First-principles data

r²SCAN gives K2NaAgF6 in Fm-3m an energy separation to the next valence band of the same spin of 0.00 eV. r²SCAN gives Ra2Cu2NpS5 in C2/m an energy separation to the next valence band of the same spin of 0.02 eV. r²SCAN gives NbV2Se4 in C2/m an energy separation to the next valence band of the same spin of 0.03 eV. r²SCAN+U predicts that LiMn(AsO4)(CO3) in P2_1 has an energy separation to the next valence band of the same spin of 0.02 eV. r²SCAN gives K2NaRuF6 in P2_1/c an energy separation to the next valence band of the same spin of 0.00 eV. r²SCAN+U gives CrPaSiO6 in P-31c an energy separation to the next valence band of the same spin of 0.19 eV. r²SCAN+U+rVV10 gives Tl2TiCl5 in Pmmm an energy separation to the next valence band of the same spin of 1.21 eV. r²SCAN+rVV10 predicts that Ba2Cu2PaSe5 in C2/m has an energy separation to the next valence band of the same spin of 0.61 eV.